First-principles data

When tetragonal Cs₂TiBr₄Cl₂ (I4/mmm) is calculated with r2SCAN+rVV10 (remark: doubtful), the hole effective mass mh* harmonically averaged over directions is 1.088 m₀.